C2SiZr (11-20) surface (R3m), slab thickness = 8.2 Å by PBEsol → surface energy 1.45 J/m2
HfTe2 (P-3m1), sheet, 3 layers by r2SCAN → density of states within about 0.2 eV of the Fermi level 0.220 states/eV per atom
BiIS (010) surface (Pnma), slab thickness = 4.2 Å by r2SCAN (remark: doubtful: it includes the strain energy of another functional's geometry) → surface energy 0.18 J/m2
orthorhombic FeS2 (001) surface, slab thickness = 8.5 Å by PET-OMat-S (machine-learned potential) → surface energy 1.22 J/m2